Within r²SCAN, an O atom (bonded to 2 In and 1 Ga; 3.65 Å from the defect) at interstitial H (charge +1; as a hydroxyl; nearest metals Ga at 2.4 Å, Ga at 2.5 Å, Ga at 2.5 Å, Ga at 2.6 Å and In at 3.2 Å) in non-crystalline In-Ga oxide of metal composition In:Ga = 1:1 (remark: not checked against measurements; a learned potential made the glass; without the cell's charged background, about 0.2 eV higher per unit of positive charge; with the core hole its sign may differ) is found to have an initial-state chemical shift of the O 1s binding energy from its mean in the defect-free film of 0.13 eV and an initial-state ΔBE(O 1s) vs. the same atom without the defect of 0.13 eV.

The reaction H* + H* → H2(g) (recombinative desorption) at two bonded surface atoms (C-H and C-H) on diamond(110):H (in-plane supercell area 1.07 nm²) was studied in RPBE//r²SCAN+rVV10 (remark: r2SCAN+rVV10 missed its lab check on barriers; a spin crossing wasn't calculated; its electronic state is in doubt; the saddle may be that of another motion), where its activation energy barrier (E_a) equals 4.07 eV and its reverse barrier height with respect to the products in their adsorbed state equals 1.03 eV.

Within optB88-vdW//rev-vdW-DF2, Hf(CH3NCH2)(N(CH3)2)2Cp adsorbed on Hf/N-terminated HfN(100) (remark: the same calculation in rev-vdW-DF2 missed its lab check; some starts fell apart, so it may be short-lived) is found to have an E_f (vs. Hf(s), CH4(g), NH3(g), H2(g)) of 5.62 eV.

Within rev-vdW-DF2, AlH(CH3)2 adsorbed on I-precovered (5.7 nm⁻²) Al-terminated Al3Ta(110) (slab cell with a surface area of 1.4 nm²) (remark: this method missed its lab check on clean surfaces; an adsorbed state may be short-lived; it binds differently on the clean surface) is found to have a shift in adsorption energy vs. the clean surface (positive if weaker) of 0.28 eV.

An In atom (bonded to 5 O; 2.95 Å from the defect) at interstitial H (charge -1; as H on metal; nearest metals In at 1.8 Å, Ga at 2.3 Å, Ga at 2.5 Å, In at 3.0 Å and In at 3.1 Å) in non-crystalline In-Ga oxide of metal composition In:Ga = 1:2 was studied in r²SCAN (remark: not checked against measurements; a learned potential made the glass; usually not the lowest form at this charge; without the cell's charged background, about 0.2 eV higher per unit of positive charge; with the core hole its sign may differ), where its initial-state chemical shift of the In 1s binding energy from its mean in the defect-free film equals 0.47 eV and its initial-state ΔBE(In 1s) vs. the same atom without the defect equals -0.05 eV.

Within RPBE, an individual Au atom on the (100) surface of Ag (remark: the same calculation in r2SCAN+rVV10 missed its lab check on barriers) is found to have a surface migration energy by the hopping mechanism, easiest direction of 0.479 eV and an activation energy for adatom exchange with a surface atom of 0.457 eV.

Within HSE, Hg_Si in zinc blende Si0.5Ge0.5 (an ordered alloy, charge 0, spin 1, about C3v symmetry, nucleus: Ge with 3 Si at 2.36 to 2.39 Å and 1 Hg at 2.59 Å, with the most spin, mean of 3 alike) (remark: the ground state is unsure) is found to have a Voronoi atomic spin population ρ of 0.238 electrons, a N_s↑ − N_s↓ in the atom's PAW sphere of 0.010 electrons, a local p-channel spin population (PAW-sphere projection) of 0.130 electrons and an atomic d spin population ρ_d (PAW sphere) of 0.003 electrons.

Within ωB97M-V/C-PCM//B3LYP-D4, Si-H bond cleavage in SiH(GeH3)2-H, a SiGe cluster model, by aqueous HF with H3O⁺ (explicit solvation by 3 extra waters, 1 molar etchant in preassociated form, direct channel, not via an adduct) (remark: this method missed its lab check) is found to have a ΔG(separated reactants → reactant complex) at 25 °C of 49.1 kJ/mol, a G(TS) − ΣG(isolated reactants) at 25 °C for Si–F formation and Si–H scission with transfer of 3 H of 114.0 kJ/mol and a free energy of the product complex with respect to the isolated reactants at 25 °C of -21.3 kJ/mol.

Within r²SCAN on r²SCAN+rVV10 geometries, a (0001) slab in vacuum with 6 cation layers cleaved from bulk wurtzite ZnO (space group P6_3mc) (clean surface) (remark: not checked against measurements; the relaxation didn't fully converge; unsure, as the film's gap is nearly or fully closed in r2SCAN+rVV10; includes the effect of the field from its faces' net charge; it may have no barrier to the lower form; only metastable) is found to have a slab energy in excess of the bulk crystal divided by the total area of both surfaces of 1.851 J/m^2 and an energy referenced to the bulk hexagonal wurtzite (P63mc) crystal of 348.1 meV per cation.

Within HSE, a Si dangling bond (backed by two Si and one Ge) near the interface of HfO2/SiO2 on Si0.75Ge0.25(001) strained to Si (0.4 Å into the Si0.75Ge0.25 from interface 1, the upper (001) face of Si0.75Ge0.25 against SiO2, total charge 0, reaction: Si-H + HF → Si-F + H2) (remark: one path at one site in one model; the molecule starts bonded to another atom; not checked against measurements) is found to have an E_a (forward) of 2.33 eV and an energy change of the reaction (products minus reactants) of -0.19 eV.

Within RPBE//rev-vdW-DF2, the reaction CoCp2(g) + 10 O2(g) → Co(s) + 10 CO2(g) + 5 H2(g) (remark: this method missed its lab check, putting depositions too far uphill) is found to have a ΔE_el for the reaction of -40.58 eV, a Gibbs free energy of reaction at 200 °C and 1 bar partial pressure of each gas of -43.02 eV, a Gibbs free energy of reaction at 300 °C and 1 bar partial pressure of each gas of -43.42 eV and a Gibbs free energy of reaction at 400 °C and 1 bar partial pressure of each gas of -43.83 eV.

a bilayer of ZrSSe (S-Zr-Se from the bottom) on ZrS2 sliding from AbC AcB to AbC BaC stacking (sites lettered from the bottom, anions in capitals, strained to a common lattice) was studied in r²SCAN+rVV10 (remark: not checked against measurements), where its interlayer binding energy in AbC BaC stacking equals 15.96 meV Å⁻², its barrier height for sliding out of AbC BaC stacking equals 12.47 meV per unit cell, its sliding barrier normalized by interface area, out of AbC BaC stacking equals 1.049 meV Å⁻², its barrier height for sliding out of AbC AcB stacking equals 11.65 meV per unit cell and its peak interlayer shear stress out of AbC BaC stacking equals 243 MPa.